* AlIr3Fe4 (Immm): DFT (r2SCAN) formation energy from the elements -0.4 eV/atom
* SnSb2Te (R3m): r2SCAN+rVV10 formation energy from the elements -0.1 eV/atom
* Au6Ti4N3 (R-3m): DFT (r2SCAN) formation energy from the elements -1.0 eV/atom
* W3KTe3 (P63/m): r2SCAN+rVV10 formation energy from the elements -0.4 eV/atom
* AlGaSe3 (P-3m1): r2SCAN+rVV10 formation energy from the elements -0.8 eV/atom
* In13Cd2Ag3Ni6 (P-3m1): DFT (r2SCAN) formation energy from the elements -0.1 eV/atom
* Ho3PON4 (I4/mcm): DFT (r2SCAN) formation energy from the elements -2.1 eV/atom
* Cu3Pd12Sb4 (I-43d): DFT (r2SCAN) formation energy from the elements -0.3 eV/atom
* SnGe2Si (Pc): DFT (r2SCAN) formation energy from the elements 0.0 eV/atom
* Hf22UCaO24N16 (P1): r2SCANh formation energy from the elements -3.0 eV/atom
* PbLa6O20P4 (P-1): hybrid DFT (HSE06) formation energy from the elements -3.1 eV/atom
* Sr3Ge2Sb4 (P21/c): r2SCANh formation energy from the elements -0.8 eV/atom
* Cu5PdGe5O18C (P1): r2SCAN+U formation energy from the elements -1.3 eV/atom
* SnBi12O20 (I23): DFT (r2SCAN) formation energy from the elements -1.3 eV/atom
* MoNb2SiTe6 (Pnma): optB86b-vdW formation energy from the elements -0.4 eV/atom
* Y6CdTcSi8O28 (P1): DFT (r2SCAN) formation energy from the elements -3.2 eV/atom
* Sn11HgSe22 (P-1): r2SCAN+rVV10 formation energy from the elements -0.4 eV/atom
* GaCuZr (F-43m): r2SCANh formation energy from the elements -0.5 eV/atom
* V3Al3O8 (R-3m): DFT (r2SCAN) formation energy from the elements -2.9 eV/atom
* TlGeAsO6 (P-31c): r2SCAN+rVV10 formation energy from the elements -1.4 eV/atom
* PbCa4O5 (C2/m): hybrid DFT (HSE06) formation energy from the elements -2.5 eV/atom
* W2PtMgY2O12 (P21): DFT (r2SCAN) formation energy from the elements -2.6 eV/atom
* WZnNa4N4 (I222): hybrid DFT (HSE06) formation energy from the elements -0.3 eV/atom
* SnMgAs2 (P-4m2): r2SCANh formation energy from the elements -0.4 eV/atom